Computed values

TaSiC2 (space group P3m1), neutral C vacancy (site 2 of 6), 36-atom cell by PBEsol → density of electronic states g(E) within roughly 0.4 eV on either side of the Fermi level 0.279 states/eV per atom
HfTi₂Ta₃N₆ (space group #25) by r²SCAN → density of electronic states g(E) within roughly 0.4 eV on either side of the Fermi level 0.385 states/eV per atom
fcc magnesium metal, copper substitutional, substitution level 1/27 by PBEsol (remark: doubtful: the k-mesh, or the interpolation on it, may be too coarse) → density of electronic states g(E) within roughly 0.4 eV on either side of the Fermi level 0.468 states/eV per atom
V₂TaNbAs₄Br₄, 2D slab by optB86b-vdW → density of electronic states g(E) within roughly 0.4 eV on either side of the Fermi level 0.665 states/eV per atom, spin polarisation of the electronic states near the Fermi level -8.79 %, highest spin moment of any atom 0.703 μB